Calculated properties

At the r2SCAN level, a hafnium-for-zirconium substitution (HfZr) (17-fold site) in zirconium gallium oxide Zr₅Ga₃O (No. 193) (1 in 20) shows a substitution energy of 0.26 eV.

According to SOGGA, the (100) surface plane of Mn-Co-Zn compound MnCoZn₂ (No. 139) (3.6 Å film) has a net moment of 1.25 μB/atom.

According to r2SCAN, the neutral copper interstitial (Cuᵢ) in strontium platinum hydride SrPtH₄ (No. 71) (36-atom cell, from the pure elements) has a defect formation energy of 1.48 eV.

According to r2SCAN+D4, LaBiO4 (P21/c) has a theoretical widest gap near the Fermi level of 1.864 eV and a theoretical gap between filled and empty levels of 1.377 eV.

At the vdW-DF2 level, the (11-20) surface of La2PtSe (P63/mmc) (4.1 Å film) (remark: doubtful: it includes the strain energy of another functional's geometry) shows a surface energy of 0.87 J/m2.

At the r2SCAN level, a scandium-for-calcium substitution (ScCa) in calcium tungsten oxide Ca₂WO₅ (No. 5) (1 in 8) shows a substitution energy of 0.02 eV.

At the PET-OMat-S (machine-learned potential) level, a neutral zinc vacancy (VZn) (8-fold site) in Sr-Zn-Sn compound Sr₂Zn₆Sn₃ (No. 157) (33-atom cell, from the pure elements) shows a defect formation energy of 0.67 eV.

According to r2SCAN+rVV10, the (100) surface plane of titanium cobalt germanide TiCoGe (No. 62) (9.2 Å film) has a surface energy of 2.50 J/m2.

At the LDA level, an oxygen-for-chlorine substitution (OCl) (site 2 of 4) in gallium aluminum chloride GaAlCl₄ (No. 14) (1 in 16) shows a net spin moment of the cell of 1 μB and a largest spin moment on one atom of 0.388 μB.

According to HSE06, the (100) surface plane of Mg-La-Sn compound MgLaSn (No. 129) (9.2 Å film) has a work function of 3.43 eV.

At the LDA level, the (001) surface plane of uranium ruthenium carbide U₂RuC₂ (No. 139) (18.5 Å film) (remark: doubtful) shows a surface energy of 2.44 J/m2.

According to r2SCAN, the tantalum niobium germanide TaNbGe (No. 62) has a density of states within about 0.4 eV of the Fermi level of 0.361 states/eV per atom.

At the r2SCAN level, a tin-for-aluminum substitution (SnAl) in Mg-Zn-Al compound Mg₃ZnAl₃ (No. 176) (1 in 12) shows a density of states within about 0.4 eV of the Fermi level of 0.370 states/eV per atom.

At the r2SCAN+SOC level, Sc₈As₃Se₄ (No. 12) shows a density of states within about 0.4 eV of the Fermi level of 0.468 states/eV per atom.

At the PBEsol level, the barium calcium cadmium arsenide BaCaCdAs₂ (No. 36) shows a mean electron mass of 0.32 m_e.

At the PBEsol level, the (0001) surface plane of Ni-Au-In compound Ni₃Au₂In₂ (No. 166) (13.3 Å film) shows a work function of 4.62 eV.

At the PBEsol level, a cobalt-for-calcium substitution (CoCa) in cubic CaSiO₃ perovskite (1 in 7) shows a net spin moment of the cell of 3 μB and a largest spin moment on one atom of 2.584 μB.

According to optB88-vdW, a neutral lanthanum vacancy (VLa) (site 2 of 2) in lanthanum aluminum germanide LaAlGe (No. 194) (48-atom cell, from the pure elements) (remark: doubtful: it includes the strain energy of another functional's geometry) has a defect formation energy of 2.77 eV.

According to rMS-RPBEl, a (0001)-cut slab of Mg-Pd-Au compound Mg₄PdAu₂ (about 15 Å thick (on the ordered crystal's own axes), with Ag for the outermost Mg) has a density of states within about 0.2 eV of the Fermi level of 0.361 states/eV per atom.

According to HSE06, a neutral Cu vacancy in SrCuInSe3 (P21/m) (24-atom cell) (remark: doubtful) has a net spin moment of the cell of 0.000 μB and a largest spin moment on one atom of 0.000 μB.

According to SG4, the (010) surface plane of magnesium tin zinc oxide MgSnZn₂O₄ (No. 8) (6.7 Å film) has an ionization energy of 4.53 eV.

According to r2SCAN, a scheelite-type ScVO₄(001) slab (No. 88) (13.2 Å film) has a surface energy of 0.70 J/m2.

At the PBEsol level, the rubidium potassium platinum oxide RbKPt₂O₄ (No. 38) shows an energy of formation of -0.99 eV/atom.

At the PBEsol level, the (100) surface plane of cadmium nickel fluoride CdNiF₄ (No. 65) (10.4 Å film) shows a surface energy of 0.60 J/m2.

At the PBEsol level, a neutral N vacancy (site 5 of 5) in Ga2Al3N5 (R3m) (40-atom cell) (remark: doubtful: the moment doesn't fit the electron count, so bands are partly filled on this k-mesh) shows a net spin moment of the cell of 0.531 μB and a largest spin moment on one atom of 0.020 μB.

At the LDA level, a Ga₂SSe₂(010) slab (No. 8) (7.5 Å film) shows an ionization energy of 5.96 eV.

According to PBEsol, the (11-20) surface plane of vanadium sulfide VS (No. 187) (9.3 Å film) has a theoretical band gap of 0.00 eV.

At the PBEsol+DMFT level, the (100) surface of TiV2N (P4/nmm) (4.5 Å film) shows a largest lasting moment of a d shell in the paramagnet of 0.573 μB, a largest instantaneous moment of a d shell of 2.042 μB and a mass enhancement of the quasiparticles of 1.423.

At the SevenNet-l3i5 (machine-learned potential) level, a mercury-for-thallium substitution (HgTl) (site 1 of 4) in Tl₄SiS₄ (No. 9) (1 in 16) shows a substitution energy of 0.90 eV.

According to vdW-DF3-opt2, NaSnF2Cl (P21/m) (remark: doubtful: it includes the strain energy of another functional's geometry) has an energy of formation of -2.23 eV/atom.

At the TASK level, scheelite-type ZrGeO₄ shows a theoretical widest gap near the Fermi level of 5.314 eV and a theoretical gap between filled and empty levels of 5.314 eV.

At the r2SCAN+rVV10 level, a germanium-for-aluminum substitution (GeAl) in CaAl₂B₂O₇ (No. 155) (1 in 8) shows a theoretical widest gap near the Fermi level of 3.614 eV and a theoretical gap between filled and empty levels of 0.687 eV.